Relaxed structures from a DFT study of the etch step CF3I(g) → CF3 (near the surface, with no covalent bond to it) + I (on 2 Ni) (CF3I breaking its C-I bond) on bare NiO(100)

They can include metastable forms and reference structures, such as a clean host or a free molecule. Learned potentials proposed many of the starting structures, and made any amorphous part.

A slab (CF3INi48O48), relaxed in r2SCAN+rVV10 with the first 32 atoms held:
101
Lattice="11.7369 0 0 0 11.7369 0 0 0 22.5" pbc="T T F"
O 1.479 1.464 6
O 4.413 1.464 6
O 7.348 1.464 6
O 10.282 1.464 6
Ni 0.016 2.931 6.016
Ni 2.951 2.931 6.016
Ni 5.885 2.931 6.016
Ni 8.819 2.931 6.016
O 1.479 4.398 6
O 4.413 4.398 6
O 7.348 4.398 6
O 10.282 4.398 6
Ni 0.016 5.865 6.016
Ni 2.951 5.865 6.016
Ni 5.885 5.865 6.016
Ni 8.819 5.865 6.016
O 1.479 7.332 6
O 4.413 7.332 6
O 7.348 7.332 6
O 10.282 7.332 6
Ni 0.016 8.799 6.016
Ni 2.951 8.799 6.016
Ni 5.885 8.799 6.016
Ni 8.819 8.799 6.016
O 1.479 10.266 6
O 4.413 10.266 6
O 7.348 10.266 6
O 10.282 10.266 6
Ni 0.016 11.733 6.016
Ni 2.951 11.733 6.016
Ni 5.885 11.733 6.016
Ni 8.819 11.733 6.016
Ni 1.462 1.462 8.058
Ni 4.398 1.464 8.058
Ni 7.332 1.464 8.058
Ni 10.267 1.463 8.057
O 2.932 2.932 8.058
O 5.866 2.932 8.058
O 8.797 2.933 8.056
O 11.733 2.933 8.057
Ni 1.464 4.397 8.058
Ni 4.398 4.398 8.058
Ni 7.332 4.399 8.058
Ni 10.266 4.398 8.058
O 2.931 5.865 8.059
O 5.865 5.865 8.059
O 8.799 5.865 8.059
O 11.734 5.865 8.059
Ni 1.464 7.332 8.058
Ni 4.398 7.331 8.058
Ni 7.332 7.331 8.058
Ni 10.266 7.332 8.059
O 2.933 8.796 8.056
O 5.866 8.798 8.059
O 8.799 8.799 8.058
O 11.731 8.797 8.058
Ni 1.463 10.267 8.057
Ni 4.398 10.266 8.058
Ni 7.332 10.266 8.058
Ni 10.267 10.267 8.061
O 2.933 11.733 8.059
O 5.866 11.733 8.058
O 8.798 11.732 8.056
O 11.729 11.732 8.076
O 1.457 1.475 10.106
O 4.387 1.467 10.117
O 7.315 1.463 10.118
O 10.238 1.474 10.104
Ni 2.913 2.933 10.1
Ni 5.845 2.932 10.1
Ni 8.778 2.933 10.098
Ni 11.712 2.933 10.098
O 1.448 4.398 10.12
O 4.383 4.399 10.119
O 7.316 4.399 10.119
O 10.251 4.4 10.118
Ni 2.911 5.865 10.101
Ni 5.845 5.865 10.102
Ni 8.78 5.865 10.102
Ni 11.714 5.865 10.101
O 1.448 7.33 10.118
O 4.383 7.33 10.119
O 7.316 7.331 10.119
O 10.251 7.332 10.12
Ni 2.914 8.796 10.097
Ni 5.845 8.798 10.101
Ni 8.776 8.796 10.099
Ni 11.716 8.797 10.098
O 1.459 10.251 10.101
O 4.388 10.264 10.117
O 7.316 10.267 10.119
O 10.238 10.257 10.124
Ni 2.918 11.732 10.104
Ni 5.845 11.734 10.1
Ni 8.775 11.736 10.093
Ni 11.724 -0.001 10.154
F 2.866 0.031 12.604
I 11.706 11.674 12.952
F 2.05 1.984 13.058
C 1.966 0.694 13.343
F 2.274 0.515 14.621

A slab (CF3INi48O48), relaxed in r2SCAN+rVV10 with the first 32 atoms held:
101
Lattice="11.7369 0 0 0 11.7369 0 0 0 22.5" pbc="T T F"
O 1.479 1.464 6
O 4.413 1.464 6
O 7.348 1.464 6
O 10.282 1.464 6
Ni 0.016 2.931 6.016
Ni 2.951 2.931 6.016
Ni 5.885 2.931 6.016
Ni 8.819 2.931 6.016
O 1.479 4.398 6
O 4.413 4.398 6
O 7.348 4.398 6
O 10.282 4.398 6
Ni 0.016 5.865 6.016
Ni 2.951 5.865 6.016
Ni 5.885 5.865 6.016
Ni 8.819 5.865 6.016
O 1.479 7.332 6
O 4.413 7.332 6
O 7.348 7.332 6
O 10.282 7.332 6
Ni 0.016 8.799 6.016
Ni 2.951 8.799 6.016
Ni 5.885 8.799 6.016
Ni 8.819 8.799 6.016
O 1.479 10.266 6
O 4.413 10.266 6
O 7.348 10.266 6
O 10.282 10.266 6
Ni 0.016 11.733 6.016
Ni 2.951 11.733 6.016
Ni 5.885 11.733 6.016
Ni 8.819 11.733 6.016
Ni 1.465 1.462 8.056
Ni 4.4 1.464 8.059
Ni 7.334 1.464 8.059
Ni 10.268 1.463 8.059
O 2.933 2.931 8.06
O 5.867 2.931 8.059
O 8.801 2.93 8.059
O 11.733 2.931 8.06
Ni 1.465 4.399 8.058
Ni 4.4 4.398 8.059
Ni 7.334 4.397 8.059
Ni 10.268 4.398 8.059
O 2.933 5.866 8.057
O 5.867 5.865 8.059
O 8.801 5.865 8.058
O 11.734 5.867 8.057
Ni 1.465 7.332 8.059
Ni 4.4 7.332 8.059
Ni 7.334 7.332 8.059
Ni 10.268 7.332 8.059
O 2.933 8.798 8.058
O 5.867 8.799 8.058
O 8.8 8.799 8.058
O 11.735 8.799 8.058
Ni 1.466 10.266 8.059
Ni 4.4 10.266 8.059
Ni 7.334 10.266 8.059
Ni 10.267 10.266 8.059
O 2.934 11.732 8.057
O 5.867 11.733 8.058
O 8.8 11.733 8.058
O 11.734 11.731 8.057
O 1.452 1.455 10.108
O 4.387 1.462 10.119
O 7.321 1.463 10.119
O 10.253 1.462 10.118
Ni 2.913 2.931 10.105
Ni 5.849 2.93 10.101
Ni 8.785 2.93 10.101
Ni 11.723 2.93 10.104
O 1.452 4.407 10.115
O 4.387 4.399 10.119
O 7.32 4.397 10.119
O 10.254 4.399 10.118
Ni 2.915 5.867 10.099
Ni 5.849 5.864 10.101
Ni 8.783 5.864 10.101
Ni 11.716 5.866 10.099
O 1.452 7.334 10.12
O 4.387 7.332 10.119
O 7.32 7.333 10.119
O 10.253 7.332 10.119
Ni 2.915 8.799 10.101
Ni 5.849 8.799 10.101
Ni 8.782 8.799 10.101
Ni 11.717 8.799 10.101
O 1.45 10.265 10.119
O 4.385 10.266 10.12
O 7.319 10.266 10.12
O 10.253 10.265 10.119
Ni 2.915 11.732 10.099
Ni 5.849 11.734 10.101
Ni 8.783 11.733 10.101
Ni 11.717 11.732 10.099
F 0.362 2.9 12.602
F 2.543 2.899 12.605
C 1.452 3.053 13.361
F 1.452 4.286 13.845
I 1.449 1.587 14.94

A slab (CF3INi48O48), relaxed in r2SCAN+rVV10 with the first 32 atoms held:
101
Lattice="11.7369 0 0 0 11.7369 0 0 0 22.5" pbc="T T F"
O 1.479 1.464 6
O 4.413 1.464 6
O 7.348 1.464 6
O 10.282 1.464 6
Ni 0.016 2.931 6.016
Ni 2.951 2.931 6.016
Ni 5.885 2.931 6.016
Ni 8.819 2.931 6.016
O 1.479 4.398 6
O 4.413 4.398 6
O 7.348 4.398 6
O 10.282 4.398 6
Ni 0.016 5.865 6.016
Ni 2.951 5.865 6.016
Ni 5.885 5.865 6.016
Ni 8.819 5.865 6.016
O 1.479 7.332 6
O 4.413 7.332 6
O 7.348 7.332 6
O 10.282 7.332 6
Ni 0.016 8.799 6.016
Ni 2.951 8.799 6.016
Ni 5.885 8.799 6.016
Ni 8.819 8.799 6.016
O 1.479 10.266 6
O 4.413 10.266 6
O 7.348 10.266 6
O 10.282 10.266 6
Ni 0.016 11.733 6.016
Ni 2.951 11.733 6.016
Ni 5.885 11.733 6.016
Ni 8.819 11.733 6.016
Ni 1.443 1.458 8.001
O 0.012 8.788 8.049
O 8.788 8.781 8.045
Ni 10.261 10.271 8.021
O 0.034 0.03 8.101
O 2.894 0.03 8.1
Ni 10.259 1.448 8.054
Ni 4.402 1.458 8.065
Ni 7.342 1.454 8.064
O 0.03 2.913 8.079
O 2.902 2.9 8.088
O 5.857 2.93 8.06
O 8.797 2.94 8.054
Ni 1.466 4.4 8.062
Ni 4.407 4.403 8.05
Ni 7.333 4.396 8.057
Ni 10.261 4.399 8.05
O 2.935 5.861 8.059
O 5.863 5.865 8.055
O 8.798 5.862 8.053
O 11.735 5.859 8.057
Ni 1.466 7.332 8.056
Ni 4.398 7.335 8.059
Ni 7.331 7.332 8.053
Ni 10.266 7.333 8.056
O 2.927 8.807 8.063
O 5.858 8.798 8.054
Ni 1.445 10.276 8.09
Ni 4.398 10.263 8.053
Ni 7.343 10.269 8.063
O 5.853 11.73 8.058
O 8.782 11.735 8.066
O 10.272 1.522 10.042
O 10.245 10.172 9.966
O 4.367 1.446 10.113
O 7.308 1.468 10.113
Ni 5.871 2.922 10.106
Ni 8.769 2.918 10.104
Ni 3.009 3 10.12
Ni 11.64 3 10.117
O 1.453 4.375 10.113
O 4.41 4.42 10.098
O 7.318 4.399 10.114
O 10.238 4.423 10.097
Ni 2.917 5.877 10.102
Ni 5.859 5.873 10.101
Ni 8.774 5.87 10.099
Ni 11.714 5.876 10.101
O 1.453 7.324 10.117
O 4.384 7.332 10.115
O 7.315 7.326 10.112
O 10.25 7.316 10.107
Ni 2.906 8.787 10.11
Ni 5.858 8.794 10.103
Ni 8.775 8.793 10.101
Ni 11.711 8.782 10.097
O 7.304 10.248 10.104
O 4.393 10.251 10.103
Ni 2.973 11.652 10.143
Ni 5.881 11.727 10.104
O 1.453 10.284 10.152
Ni 8.817 11.711 10.257
Ni 11.529 11.643 10.352
O 1.438 1.451 10.778
C 1.567 1.736 12.064
F 2.663 2.569 12.276
F 0.512 2.425 12.545
I 9.972 11.509 12.723
F 1.772 0.671 12.835
